PBE predicts that rock-salt NbC (space group Fm-3m, No. 225) has an E$_{form}$ of -0.5 eV/atom. Measurements on NbC (Fm-3m) find a formation enthalpy of -140 kJ/mol (NaCl-type). r²SCAN gives hexagonal Ba$_{2}$Sr$_{3}$Zn$_{7}$ (space group P-62m, No. 189) an E$_{form}$ of -0.2 eV/atom. HSE06 predicts that tetragonal Li$_{2}$ZnO$_{2}$ (space group P-4m2, No. 115) has an E$_{form}$ of -1.7 eV/atom. r²SCAN gives monoclinic KNbMoO$_{6}$ (space group Cm, No. 8) an E$_{form}$ of -2.5 eV/atom. r²SCAN predicts that rhombohedral Ba$_{2}$PbHfO$_{6}$ (space group R-3, No. 148) has an E$_{form}$ of -2.8 eV/atom. r2SCAN+rVV10 gives trigonal Bi$_{2}$GeTe$_{4}$ (space group P-3m1, No. 164) an E$_{form}$ of -0.2 eV/atom. Experimentally, Bi2GeTe4 (R-3m) has a formation enthalpy of -114 kJ/mol, or -0.169 eV/atom. r2SCAN+rVV10 predicts that monoclinic RbAcSiSe$_{4}$ (space group P2$_{1}$/m, No. 11) has an E$_{form}$ of -1.5 eV/atom. PBE gives YRhH3 (space group Pm-3m) an E$_{form}$ of -0.6 eV/atom. r²SCAN predicts that hexagonal MoO$_{3}$ (space group P6$_{3}$, No. 173) has an E$_{form}$ of -2.1 eV/atom. Experimentally, MoO3 (molybdite, Pnma) has a formation enthalpy of -745.2 kJ/mol, or -1.931 eV/atom (298 K). r²SCAN predicts that rhombohedral Li$_{7}$Sr$_{4}$Pt$_{4}$Al$_{8}$ (space group R-3m, No. 166) has an E$_{form}$ of -0.6 eV/atom. r2SCAN+rVV10 gives monoclinic TlInCl$_{2}$ (space group P2$_{1}$/m, No. 11) an E$_{form}$ of -1.1 eV/atom. r2SCAN+rVV10 predicts that hexagonal Sr$_{5}$Mg$_{13}$N$_{12}$ (space group P-62m, No. 189) (nonmagnetic calculation) has an E$_{form}$ of -0.9 eV/atom. PBEsol predicts that cubic PtTl$_{4}$ (space group Im-3m, No. 229) has an E$_{form}$ of 0.1 eV/atom. r²SCAN predicts that rhombohedral LiTc$_{2}$Pd$_{2}$ (space group R-3m, No. 166) has an E$_{form}$ of -0.1 eV/atom. r²SCAN gives orthorhombic PdCd$_{2}$ (space group Pnma, No. 62) an E$_{form}$ of -0.3 eV/atom. r2SCAN+rVV10 predicts that tetragonal YOTeI (space group P4/nmm, No. 129) has an E$_{form}$ of -2.2 eV/atom. r2SCAN+rVV10 gives NaTlO (space group Cm) an E$_{form}$ of -1.1 eV/atom. r2SCAN+rVV10 predicts that orthorhombic ThSn$_{2}$ (space group Cmcm, No. 63) has an E$_{form}$ of -0.6 eV/atom. r²SCAN predicts that tetragonal Li$_{2}$Al$_{3}$Sn (space group P4/mmm, No. 123) has an E$_{form}$ of -0.1 eV/atom. r²SCAN gives trigonal BaZnO$_{2}$ (space group P3$_{1}$21, No. 152) an E$_{form}$ of -2.3 eV/atom. vdW-DF-cx predicts that trigonal BiMoO$_{4}$(IO$_{3}$) (space group P3, No. 143) has an E$_{form}$ of -1.2 eV/atom. PBEsol gives PdAsS (space group Pca21) an E$_{form}$ of -0.4 eV/atom. r2SCAN+rVV10 predicts that InTeBr (space group Pnnm) has an E$_{form}$ of -0.7 eV/atom. r2SCAN+rVV10 gives trigonal Cs$_{2}$HfI$_{6}$ (space group P-3m1, No. 164) an E$_{form}$ of -1.4 eV/atom. r²SCAN gives orthorhombic Mn$_{2}$AlB$_{4}$ (space group Immm, No. 71) an E$_{form}$ of -0.3 eV/atom. r²SCAN gives cubic CaLa$_{2}$O$_{4}$ (space group Fd-3m, No. 227) an E$_{form}$ of -3.4 eV/atom. r2SCAN+D4 predicts that Hg2(HF2)F·2H2O (space group Cmmm) has an E$_{form}$ of -1.2 eV/atom. r²SCAN predicts that monoclinic CsH$_{2}$F$_{3}$ (space group C2, No. 5) has an E$_{form}$ of -2.2 eV/atom. r²SCAN gives tetragonal Ti$_{3}$Ga (space group I4/mmm, No. 139) an E$_{form}$ of -0.3 eV/atom. r²SCAN gives TiSi2-type RuAl$_{2}$ an E$_{form}$ of -0.8 eV/atom. r2SCAN+rVV10 gives monoclinic SiB$_{3}$N$_{3}$H$_{4}$ (space group P2$_{1}$/c, No. 14) an E$_{form}$ of -0.8 eV/atom. PBEsol predicts that SrZnSi (space group P-6m2) has an E$_{form}$ of -0.4 eV/atom.